First-principles data

single Mo adatom on Ta(110) with W in a quarter of its top layer
functional: transition-state theory on r2SCAN+rVV10
remark: not checked against measurements; the added element's arrangement is assumed
rate constant k_hop(25 °C) per path, easiest direction: 8.1e-09 s⁻¹
rate constant k_hop(100 °C) per path, easiest direction: 0.00011 s⁻¹
rate constant k_hop(250 °C) per path, easiest direction: 5.9 s⁻¹
rate constant k_hop(400 °C) per path, easiest direction: 2400 s⁻¹

single Ru adatom on Cu(111) with Al in a quarter of its top layer
functional: transition-state theory on RPBE with r2SCAN+rVV10's prefactor
remark: not checked against measurements; functionals disagree on its spin; the added element's arrangement is assumed
rate constant k_hop(25 °C) per path, easiest direction: 4.1e+07 s⁻¹
rate constant k_hop(100 °C) per path, easiest direction: 3.6e+08 s⁻¹
rate constant k_hop(250 °C) per path, easiest direction: 4.3e+09 s⁻¹
rate constant k_hop(400 °C) per path, easiest direction: 1.7e+10 s⁻¹

isolated Ru(ads) on biaxially strained Ir(111) (ε = −1.5%, compressive)
functional: transition-state theory on RPBE with r2SCAN+rVV10's prefactor
remark: not checked against measurements
rate constant k_hop(25 °C) per path, easiest direction: 3.1e+08 s⁻¹
rate constant k_hop(100 °C) per path, easiest direction: 1.8e+09 s⁻¹
rate constant k_hop(250 °C) per path, easiest direction: 1.4e+10 s⁻¹
rate constant k_hop(400 °C) per path, easiest direction: 4.2e+10 s⁻¹

Mo adatom on pseudomorphic 2 ML Re/Ru(0001)
functional: transition-state theory on RPBE with r2SCAN+rVV10's prefactor
remark: not checked against measurements; the added element's arrangement is assumed
rate constant k_hop(25 °C) per path, easiest direction: 3.8e+06 s⁻¹
rate constant k_hop(100 °C) per path, easiest direction: 5.6e+07 s⁻¹
rate constant k_hop(250 °C) per path, easiest direction: 1.2e+09 s⁻¹
rate constant k_hop(400 °C) per path, easiest direction: 6.6e+09 s⁻¹

a single Mo adatom on Co(0001) with Ga in a quarter of its top layer
functional: transition-state theory on RPBE
remark: not checked against measurements; the added element's arrangement is assumed
rate constant k_hop(25 °C) per path, easiest direction: 0.0055 s⁻¹
rate constant k_hop(100 °C) per path, easiest direction: 5.9 s⁻¹
rate constant k_hop(250 °C) per path, easiest direction: 17000 s⁻¹
rate constant k_hop(400 °C) per path, easiest direction: 1.4e+06 s⁻¹

isolated W adatom on W(110) with 0.25 ML of Ni substituted into the surface layer
functional: transition-state theory on r2SCAN+rVV10
remark: not checked against measurements; the added element's arrangement is assumed
rate constant k_hop(25 °C) per path, easiest direction: 9.9e-15 s⁻¹
rate constant k_hop(100 °C) per path, easiest direction: 2e-09 s⁻¹
rate constant k_hop(250 °C) per path, easiest direction: 0.0023 s⁻¹
rate constant k_hop(400 °C) per path, easiest direction: 5.3 s⁻¹

single nickel adatom on Ni(111) under a 1.5% biaxial tensile strain
functional: transition-state theory on r2SCAN+rVV10 with RPBE's prefactor
remark: not checked against measurements
rate constant k_hop(25 °C) per path, easiest direction: 6.1e+10 s⁻¹

individual Cu atom on an uncovered GaN(10-10) substrate
functional: transition-state theory on rev-vdW-DF2 with r2SCAN+rVV10's prefactor
remark: the same calculation in r2SCAN+rVV10 missed its lab check on barriers
rate constant k_hop(25 °C) per path, easiest direction: 9800 s⁻¹
rate constant k_hop(100 °C) per path, easiest direction: 570000 s⁻¹
rate constant k_hop(250 °C) per path, easiest direction: 5.8e+07 s⁻¹
rate constant k_hop(400 °C) per path, easiest direction: 7.5e+08 s⁻¹

a single Mo adatom on Pd(100)
functional: transition-state theory on PBEsol
remark: the same calculation in r2SCAN+rVV10 missed its lab check on barriers; the adatom is metastable, as it's lower once it enters or rearranges the surface; functionals disagree on its spin
rate constant k_hop(25 °C) per path, easiest direction: 2.2e-19 s⁻¹
rate constant k_hop(100 °C) per path, easiest direction: 4.4e-13 s⁻¹
rate constant k_hop(250 °C) per path, easiest direction: 6.9e-06 s⁻¹
rate constant k_hop(400 °C) per path, easiest direction: 0.067 s⁻¹

individual Zn atom on an uncovered TiN(100) substrate
functional: transition-state theory on RPBE with r2SCAN+rVV10's prefactor
remark: the same calculation in r2SCAN+rVV10 missed its lab check on barriers; the program warned about an electronic state; only a scale, as the barrier is under 3 kT
rate constant k_hop(25 °C) per path, easiest direction: 3.9e+11 s⁻¹
rate constant k_hop(100 °C) per path, easiest direction: 4.4e+11 s⁻¹
rate constant k_hop(250 °C) per path, easiest direction: 5.2e+11 s⁻¹
rate constant k_hop(400 °C) per path, easiest direction: 5.7e+11 s⁻¹

lone molybdenum atom on rhodium (111) carrying 25% of a monolayer of carbon
functional: transition-state theory on r2SCAN+rVV10
remark: not checked against measurements; the slab's magnetism may be an artefact; the added element's arrangement is assumed; the prefactor is assumed, and may be tenfold off
rate constant k_hop(25 °C) per path, easiest direction: 1.5e-12 s⁻¹
rate constant k_hop(100 °C) per path, easiest direction: 1.7e-07 s⁻¹
rate constant k_hop(250 °C) per path, easiest direction: 0.10 s⁻¹
rate constant k_hop(400 °C) per path, easiest direction: 180 s⁻¹

a single Mo adatom on Mo(110) with Ag in a quarter of its top layer
functional: transition-state theory on r2SCAN+rVV10
remark: not checked against measurements; the added element's arrangement is assumed
rate constant k_hop(25 °C) per path, easiest direction: 2.8e-14 s⁻¹
rate constant k_hop(100 °C) per path, easiest direction: 5.8e-09 s⁻¹
rate constant k_hop(250 °C) per path, easiest direction: 0.0065 s⁻¹
rate constant k_hop(400 °C) per path, easiest direction: 15 s⁻¹

single chromium adatom on the clean tantalum-terminated (0001) surface of θ-TaN
functional: transition-state theory on RPBE with rev-vdW-DF2's prefactor
remark: the same calculation in r2SCAN+rVV10 missed its lab check on barriers; only a scale, as the barrier is under 3 kT
rate constant k_hop(250 °C) per path, easiest direction: 2.1e+11 s⁻¹
rate constant k_hop(400 °C) per path, easiest direction: 3.5e+11 s⁻¹

a single Ru adatom on Ti(0001) under 1.5% of biaxial compression
functional: transition-state theory on PBEsol
remark: not checked against measurements; the program warned about an electronic state
rate constant k_hop(25 °C) per path, easiest direction: 5.1e+06 s⁻¹
rate constant k_hop(100 °C) per path, easiest direction: 7e+07 s⁻¹
rate constant k_hop(250 °C) per path, easiest direction: 1.4e+09 s⁻¹
rate constant k_hop(400 °C) per path, easiest direction: 7.3e+09 s⁻¹

a single C adatom on bare TaC(100)
functional: transition-state theory on r2SCAN+rVV10
remark: this method missed its lab check on barriers
rate constant k_hop(25 °C) per path, easiest direction: 0.076 s⁻¹
rate constant k_hop(100 °C) per path, easiest direction: 49 s⁻¹
rate constant k_hop(250 °C) per path, easiest direction: 79000 s⁻¹
rate constant k_hop(400 °C) per path, easiest direction: 4.8e+06 s⁻¹

N monomer on monolayer MoS2
functional: transition-state theory on HSE06//r2SCAN+rVV10 with r2SCAN+rVV10's prefactor
remark: the same calculation in r2SCAN+rVV10 missed its lab check on barriers; the adatom is metastable, as it's lower once it enters or rearranges the surface
rate constant k_hop(25 °C) per path, easiest direction: 1.1e-08 s⁻¹
rate constant k_hop(100 °C) per path, easiest direction: 0.00015 s⁻¹
rate constant k_hop(250 °C) per path, easiest direction: 7.6 s⁻¹
rate constant k_hop(400 °C) per path, easiest direction: 3100 s⁻¹